{"compound": "GaBAs2", "space_group": "Fmm2, orthorhombic", "system": "neutral As-on-Ga antisite defect (site 2 of 2), 32-site supercell, all Δμ = 0 relative to the elemental phases", "method": "vdW-DF2", "formation energy [eV]": 1.6}
{"compound": "ThAu2In", "system": "(110) film, about 12 Å thick, with Hg for the outermost Au", "method": "HSE06", "remark": "doubtful", "density of states within about 0.2 eV of the Fermi level [states/eV per atom]": 0.386}
{"compound": "GaLi3Cs2O4", "space_group": "Ibam, orthorhombic", "system": "Na substitutional on Li (site 2 of 2), 1/12 substitution", "method": "PBEsol", "substitution energy [eV]": 1.2}
{"compound": "Ga2AuPt", "space_group": "Pmc21, orthorhombic", "method": "HSE06", "density of states within about 0.2 eV of the Fermi level [states/eV per atom]": 0.238}
{"compound": "Pd5Ni7Ti2Sc2", "space_group": "I-42m, tetragonal", "method": "PBEsol", "formation energy [eV/atom]": -0.6}
{"compound": "Co2RhLa6", "space_group": "P-31m, trigonal", "method": "r2SCAN", "density of states within about 0.4 eV of the Fermi level [states/eV per atom]": 0.885}
{"compound": "MoWS4", "system": "neutral Mo monovacancy in a sheet, supercell of 24 atoms", "method": "r2SCAN", "electron affinity [eV]": 5.7}
{"compound": "Ni2PtFe3", "system": "(110)-oriented slab, slab thickness of about 7 Å, surface indexed in the ordered cell", "method": "HSE06", "net magnetic moment [μB/atom]": 1.9}
{"compound": "(10-10) Pd6Ca2Ge3 surface", "space_group": "P-62m, hexagonal", "system": "film thickness 6.3 Å", "method": "SOGGA", "remark": "doubtful: it includes the strain energy of another functional's geometry", "surface energy [J/m2]": 1.1}
{"compound": "(11-20) NiAs-type IrSb surface", "system": "film thickness 6.0 Å", "method": "HSE06", "calculated band gap [eV]": 0.0}
{"compound": "Sn2STe", "space_group": "Pmc21, orthorhombic", "method": "r2SCAN", "formation energy [eV/atom]": -0.3}
{"compound": "chalcopyrite magnesium germanium phosphide", "system": "Rh substitutional on Ge, 1/8 substitution", "measured": "undoped MgGeP2 (sphalerite, F-43m): band gap = 2.0 eV", "method": "r2SCAN", "calculated widest gap near the Fermi level [eV]": 0.564, "calculated gap between filled and empty levels [eV]": 0.000}
{"compound": "BiAlTe3", "space_group": "P21/m", "system": "(010) surface, 16.6 Å film", "method": "r2SCAN", "electron affinity [eV]": 4.2}
{"compound": "Hf2ScCaN4", "space_group": "Imma, orthorhombic", "method": "PBEsol", "bulk modulus [GPa]": 213}
{"compound": "NiPt5Ge4", "space_group": "Amm2, orthorhombic", "method": "HISS", "density of states within about 0.2 eV of the Fermi level [states/eV per atom]": 0.299}
{"compound": "Au2MgCaBa", "space_group": "I-4m2, tetragonal", "method": "OFR2", "density of states within about 0.4 eV of the Fermi level [states/eV per atom]": 0.628}
{"compound": "HfZr2CrN4", "space_group": "I-4m2", "system": "neutral Zr-on-Hf antisite, 32-atom cell", "method": "HSE03", "net spin moment of the cell [μB]": 13.46, "largest spin moment on one atom [μB]": 3.084}
{"compound": "Sn3Cu2Au", "space_group": "R-3, rhombohedral", "method": "optB88-vdW", "remark": "doubtful: it includes the strain energy of another functional's geometry", "formation energy [eV/atom]": 0.0}
{"compound": "(11-20) LuTeH surface", "space_group": "P-6m2, hexagonal", "system": "film thickness 3.9 Å", "method": "HSE06", "electron affinity [eV]": 4.6}
{"compound": "BiAg5Mg4", "space_group": "P4/mmm, tetragonal", "system": "Mn substitutional on Bi, 1/4 substitution", "method": "MACE-MPA-0 (machine-learned potential)", "substitution energy [eV]": 0.5}
{"compound": "Cd2Ba2Sb3", "space_group": "C2/m, monoclinic", "method": "HSE12", "calculated widest gap near the Fermi level [eV]": 0.650, "calculated gap between filled and empty levels [eV]": 0.650}
{"compound": "Y8C4Bi", "space_group": "C2/m, monoclinic", "system": "neutral interstitial Y, supercell of 26 atoms", "method": "LDA", "density of states within about 0.4 eV of the Fermi level [states/eV per atom]": 0.786}
{"compound": "(10-10) Al6Ga2Co surface", "space_group": "P-62m, hexagonal", "system": "film thickness 17.8 Å", "method": "LDA", "density of states within about 0.2 eV of the Fermi level [states/eV per atom]": 0.329}
{"compound": "(1 1 0) Zr8C3N2 surface", "space_group": "C2/m, monoclinic", "system": "film thickness 16.7 Å", "method": "HISS", "remark": "doubtful: it includes the strain energy of another functional's geometry", "surface energy [J/m2]": 2.3}
{"compound": "K2CdPbO4", "space_group": "P2/m", "system": "neutral Xe interstitial, 32-atom cell", "method": "HSE06", "calculated widest gap near the Fermi level [eV]": 2.341, "calculated gap between filled and empty levels [eV]": 2.341}
{"compound": "Rh3Ti", "space_group": "Pm-3m, cubic", "measured": "band gap = 0 eV (a metal, no gap)", "method": "WC", "calculated band gap [eV]": 0.0}
{"compound": "Sn3Nb4", "space_group": "I4/mmm, tetragonal", "system": "neutral Sn monovacancy (14-fold site), 35-atom supercell, Nb-rich conditions", "method": "r2SCAN", "remark": "doubtful", "formation energy [eV]": 1.9}
{"compound": "Pd4Cu3Ga2", "system": "(10-10) film, about 7 Å thick (on the ordered crystal's own axes)", "method": "r2SCAN", "density of states within about 0.2 eV of the Fermi level [states/eV per atom]": 0.352}
{"compound": "CuAgP2Se2", "space_group": "Pmc21", "method": "PBEsol", "formation energy [eV/atom]": -0.1}
{"compound": "In5Pt", "space_group": "I4/mcm, tetragonal", "method": "PET-OMat-S (machine-learned potential)", "elastic constant C44 [GPa]": 15.62, "Poisson's ratio (Hill average)": 0.331, "longitudinal speed of sound in a polycrystal [km/s]": 2.997, "transverse speed of sound in a polycrystal [km/s]": 1.506, "elastic Debye temperature [K]": 174.1}
{"compound": "Cs2CuMnI5Cl", "space_group": "Fmm2", "method": "LDA+U", "net magnetic moment [μB/atom]": 0.4}
{"compound": "Ga2Pd4LaCa", "system": "(11-20)-oriented slab, thickness ≈ 9 Å", "method": "HSE06", "calculated band gap [eV]": 0.0}